SiC (P63mc), In on Si's site at the Si core of the basal 90° Shockley partial, 4H polytype, Burgers vector 1/3⟨1-100⟩, line along ⟨11-20⟩, glide plane (0001), core structure: glide set, with the double-period reconstruction, one defect per 12.3 Å of line
functional: DFT (r2SCAN)
remark: this method missed its lab check in Si
binding energy to the dislocation (positive = attractive) at a Fermi level 0.48 eV above the VBM: 1.68 eV
binding energy to the dislocation (positive = attractive) at a Fermi level 2.4 eV above the VBM: 1.22 eV

gallium arsenide (F4̄3m, #216), Ga_As at the Ga core of the perfect 60° dislocation, Burgers vector 1/2⟨110⟩, line along ⟨110⟩, glide plane (111), core structure: glide set, with a 5/7 ring and a single period, one defect per 16.0 Å of line
functional: HSE06 on r²SCAN geometries
remark: the same calculation in r2SCAN missed its lab check in Si; includes the potential of a charged line, which depends on the cell
binding energy to the dislocation (positive = attractive) for a mid-gap Fermi level, charge state -2 at the core and -1 in the bulk: 1.19 eV
segregation energy to the dislocation for charge state -2, sign chosen so that positive means attraction: 1.24 eV

indium phosphide (F4̄3m, #216), Si substituting for P at the P core of a 90° Shockley partial, Burgers vector 1/6⟨112⟩, line along ⟨110⟩, glide plane (111), core structure: glide set, with the double-period reconstruction, one defect per 16.7 Å of line
functional: dielectric-dependent r²SCAN hybrid on r²SCAN geometries
remark: the same calculation in r2SCAN missed its lab check in Si; includes the potential of a charged line, which depends on the cell
segregation energy to the dislocation for charge state -1, sign chosen so that positive means attraction: 1.12 eV

silicon (Fd3̄m, #227), Co interstitial at the perfect screw dislocation, Burgers vector 1/2⟨110⟩, line along ⟨110⟩, core structure: glide set, reconstructed with a double period, one defect per 15.4 Å of line
functional: HSE06 on r²SCAN geometries
remark: the same calculation in r2SCAN missed its lab check; for the charge and state that HSE06 prefers; the clean core has a lower form, which was corrected for
binding energy to the dislocation (positive = attractive) at a Fermi level 0.22 eV above the VBM: 0.07 eV
binding energy to the dislocation (positive = attractive) at a Fermi level 0.95 eV above the VBM: 0.39 eV